Computed values

wet-etch step in which aqueous HF$_{2}$⁻ breaks the Si-N bond of the SiBN cluster model SiF$_{3}$-NHBH$_{2}$, 3 further explicit waters, etchant at 1 mol/L, associative path; LC-ωPBE-D3(BJ)/SMD//B3LYP-D4 (remark: this method missed its lab check; ωB97M-V's Si-N barriers are far below those from measured etch rates); free energy of activation ΔG$_{act}$ (25 °C, max. rise from reactants or any prior minimum) 46.6 kJ/mol; common logarithm of the transition-state theory (TST) rate per bond per second in 1 molar etchant at 25 °C 4.6
aqueous Si–N bond cleavage in Si(OH)$_{3}$-NH$_{2}$ (Si3N4 cluster model) by H2O with the assistance of HF, 3 further explicit waters, etchant at 1 mol/L, an alternative to the lowest path found, associative path; r2SCAN-D4/SMD//B3LYP-D4 (remark: this method missed its lab check; ωB97M-V's Si-N barriers are far below those from measured etch rates); free energy of activation ΔG$_{act}$ (25 °C, max. rise from reactants or any prior minimum) 15.7 kJ/mol
Sc-O bond-breaking step in wet etching of Sc$_{2}$O$_{3}$ (modeled by the ScCl$_{2}$(H$_{2}$O)-OSc(OH)$_{2}$(H$_{2}$O) cluster) by liquid water, 3 further explicit waters, in pure water, hydrolysis; LC-ωPBE-D3(BJ)/SMD//B3LYP-D4 (remark: this method missed its lab check; the metal has fewer neighbors than in many solids, so may react far more easily than its film; the metal may hold too few waters; ωB97M-V's barriers on metals are below measured ones; forms with a further bridge, which can be much lower, were left out); free energy of activation ΔG$_{act}$ (25 °C, max. rise from reactants or any prior minimum) 56.6 kJ/mol; log10 of the pseudo-first-order Eyring rate constant per bond in s⁻¹ at 25 °C in pure water 2.9
wet-etch reaction in which aqueous HF$_{2}$⁻ breaks the Ge-Ge bond of germanium modeled as a Ge(GeH$_{3}$)(OH)$_{2}$-GeH$_{3}$ cluster, 2 further explicit waters, etchant at 1 mol/L, direct path with no adduct; ωB97M-V/SMD//B3LYP-D4 (remark: this method missed its lab check; ωB97M-V's barriers for Ge and SiGe are far above those from measured etch rates); free energy of activation ΔG$_{act}$ (25 °C, max. rise from reactants or any prior minimum) 124.8 kJ/mol; common logarithm of the transition-state theory (TST) rate per bond per second in 1 molar etchant at 25 °C -9.1; log k$_{2}$ (Eyring, per bond, k$_{2}$ in M⁻¹ s⁻¹, 25 °C, infinite dilution) -9.1
wet-etch step in which aqueous OH⁻ breaks the W-O bond of the WO$_{3}$ cluster model WO$_{2}$(OH)-OWO$_{2}$OH, 3 further explicit waters, etchant at 1 mol/L, hydrolysis; PBE0-D3(BJ)/SMD//B3LYP-D4 (remark: this method missed its lab check; the vibrations don't confirm a saddle; the metal has fewer neighbors than in many solids, so may react far more easily than its film; the metal may hold too few waters; ωB97M-V's barriers on metals are below measured ones; forms with a further bridge, which can be much lower, were left out); free energy of activation ΔG$_{act}$ (25 °C, max. rise from reactants or any prior minimum) 41.1 kJ/mol; common logarithm of the transition-state theory (TST) rate per bond per second in 1 molar etchant at 25 °C 5.6
wet-etch step in which aqueous HF$_{2}$⁻ breaks the Si-O bond of the SiO$_{2}$ cluster model SiF$_{3}$-OSiH$_{3}$, 4 further explicit waters, etchant at 1 mol/L, an alternative to the lowest path found, associative path; ωB97M-V/C-PCM//B3LYP-D4 (remark: this method missed its lab check); free energy of activation ΔG$_{act}$ (25 °C, max. rise from reactants or any prior minimum) 29.8 kJ/mol
aqueous cleavage of the Si-O bond of Si(CH3)(OH)2-OH (a cluster model of a low-k organosilicate) by OH⁻, 3 further explicit waters, etchant at 1 mol/L, associative path; r2SCAN-D4/SMD//B3LYP-D4 (remark: this method missed its lab check); free energy of activation ΔG$_{act}$ (25 °C, max. rise from reactants or any prior minimum) 50.9 kJ/mol; common logarithm of the transition-state theory (TST) rate per bond per second in 1 molar etchant at 25 °C 3.9
Zr-O bond-breaking step in wet etching of ZrO$_{2}$ (modeled by the Zr(OH)$_{3}$-OZr(OH)$_{3}$ cluster) by liquid water, 6 further explicit waters, in pure water, hydrolysis; LC-ωPBE-D3(BJ)/SMD//B3LYP-D4 (remark: this method missed its lab check; the metal has fewer neighbors than in many solids, so may react far more easily than its film; the metal may hold too few waters; ωB97M-V's barriers on metals are below measured ones; forms with a further bridge, which can be much lower, were left out); free energy of activation ΔG$_{act}$ (25 °C, max. rise from reactants or any prior minimum) 42.8 kJ/mol; log10 of the pseudo-first-order Eyring rate constant per bond in s⁻¹ at 25 °C in pure water 5.3
B–N bond cleavage in B(NH$_{2}$)$_{2}$–NHB(NH$_{2}$)$_{2}$ (cluster model of BN) by aqueous HF with H$_{3}$O⁺, 3 further explicit waters, etchant at 1 mol/L, its parts already together, associative path; r2SCAN-D4/SMD//B3LYP-D4 (remark: this method missed its lab check; probably overstates the barrier, as another protonated group would leave first); free energy of activation ΔG$_{act}$ (25 °C, max. rise from reactants or any prior minimum) 75.7 kJ/mol; log10 of the reaction rate per bond in 1/s from the Eyring equation at 25 °C with the preassociated etchant complex at 1 M -0.5
aqueous-phase reaction Si(OH)$_{3}$-Si(SiH$_{3}$)$_{2}$GeH$_{3}$ + OH⁻ (Si–Si cleavage, SiGe cluster model), 3 further explicit waters, etchant at 1 mol/L, associative path; r2SCAN-D4/SMD//B3LYP-D4 (remark: this method missed its lab check); free energy of activation ΔG$_{act}$ (25 °C, max. rise from reactants or any prior minimum) 59.2 kJ/mol; common logarithm of the transition-state theory (TST) rate per bond per second in 1 molar etchant at 25 °C 2.4
Si–N bond-breaking reaction of Si(NH$_{2}$)(OH)$_{2}$-N(SiH$_{3}$)$_{2}$ (a cluster representing silicon nitride) with F⁻ and NH$_{4}$⁺ in water, 3 further explicit waters, etchant at 1 mol/L, its parts already together, an alternative to the lowest path found, associative path; LC-ωPBE-D3(BJ)/SMD//B3LYP-D4 (remark: this method missed its lab check; ωB97M-V's Si-N barriers are far below those from measured etch rates); free energy of activation ΔG$_{act}$ (25 °C, max. rise from reactants or any prior minimum) 60.2 kJ/mol
the aqueous cleavage of the Si-Si bond of Si(SiH3)2F-SiH3 (a cluster model of silicon) by water (helped by H3PO4), 3 further explicit waters, etchant at 1 mol/L, associative path; PBE0-D3(BJ)/SMD//B3LYP-D4 (remark: this method missed its lab check); free energy of activation ΔG$_{act}$ (25 °C, max. rise from reactants or any prior minimum) 111.7 kJ/mol; common logarithm of the transition-state theory (TST) rate per bond per second in 1 molar etchant at 25 °C -6.8
wet-etch reaction in which aqueous HF$_{2}$⁻ breaks the Si-Si bond of silicon modeled as a SiH(SiH$_{3}$)$_{2}$-SiH$_{3}$ cluster, 2 further explicit waters, etchant at 1 mol/L, associative path; r2SCAN-D4/SMD//B3LYP-D4 (remark: this method missed its lab check); free energy of activation ΔG$_{act}$ (25 °C, max. rise from reactants or any prior minimum) 109.8 kJ/mol; common logarithm of the transition-state theory (TST) rate per bond per second in 1 molar etchant at 25 °C -6.4
the aqueous cleavage of the Si-C bond of SiF3-CH2NH2 (a cluster model of a low-k film, as made or after a plasma) by HF2⁻, 3 further explicit waters, etchant at 1 mol/L, associative path; PBE0-D3(BJ)/SMD//B3LYP-D4 (remark: this method missed its lab check); free energy of activation ΔG$_{act}$ (25 °C, max. rise from reactants or any prior minimum) 117.1 kJ/mol; common logarithm of the transition-state theory (TST) rate per bond per second in 1 molar etchant at 25 °C -7.7
the aqueous cleavage of the Si-O bond of SiF-O at a corner of the prism Si6O9, on the edge between its two triangles, whose other corners bear H (a cluster model of SiO2) by H3PO4, 3 further explicit waters, etchant at 1 mol/L, an alternative to the lowest path found, associative path; ωB97M-V/SMD//B3LYP-D4 (remark: this method missed its lab check); free energy of activation ΔG$_{act}$ (25 °C, max. rise from reactants or any prior minimum) 79.5 kJ/mol
Sc–O bond cleavage in the scandium silicate cluster model Sc(OH)$_{2}$(H$_{2}$O)–OSi(OH)$_{3}$ by aqueous H$_{2}$O$_{2}$ with the reagent's O–O bond left intact, 3 further explicit waters, etchant at 1 mol/L, a path on which the metal first binds the new group; ωB97M-V/SMD//B3LYP-D4 (remark: this method missed its lab check; the metal has fewer neighbors than in many solids, so may react far more easily than its film; the metal may hold too few waters; ωB97M-V's barriers on metals are below measured ones; forms with a further bridge, which can be much lower, were left out); ΔG‡ at 25 °C (maximum rise in G from the reactants or any prior on- or off-path minimum) 49.5 kJ/mol; common logarithm of the transition-state theory (TST) rate per bond per second in 1 molar etchant at 25 °C 4.1